CrAsSe₄ in C2/m, #12, spins 120° spiral by DFT-HSE06 => maximum spin magnetic moment on a single atom 2.940 μB
MnAl₂ in P4/mmm, #123, spins parallel by DFT-PBEsol (remark: doubtful) => maximum spin magnetic moment on a single atom 1.143 μB
CrInF6 in R-3 by DFT-r2SCAN => maximum spin magnetic moment on a single atom 2.739 μB
TiVO₄ in Cmmm, #65 by DFT-HSE06 => maximum spin magnetic moment on a single atom 0.939 μB
Cu₂MnSiSe₄ in I4̄2m, #121 by DFT-r2SCAN => maximum spin magnetic moment on a single atom 4.368 μB
CdMoF₆ in R3̄, #148 by DFT-r2SCAN => maximum spin magnetic moment on a single atom 1.694 μB
Ag2CoSnS4 in I-4 by DFT-PBEsol => maximum spin magnetic moment on a single atom 1.904 μB
CdCrRh₄Ga₂ in P4/mmm, #123 by DFT (LDA) => maximum spin magnetic moment on a single atom 2.461 μB
Sr2CuP2O8 in C2/m by optB88-vdW (remark: doubtful: a missing or small moment may come from starting with too little spin, or none) => maximum spin magnetic moment on a single atom 0.000 μB
ZrVSi₂O₇ in C2, #5, spins ferromagnetic by mBEEF => maximum spin magnetic moment on a single atom 2.671 μB
Li₂MnCl₄ in I4̄2m, #121, spins up-up-down by PBEsol+U => maximum spin magnetic moment on a single atom 4.266 μB, energy relative to the ferromagnetically initialized state -0.363 meV per Mn atom
K₄TiVF₁₀ in C2/m, #12 by DFT-PBEsol => maximum spin magnetic moment on a single atom 1.711 μB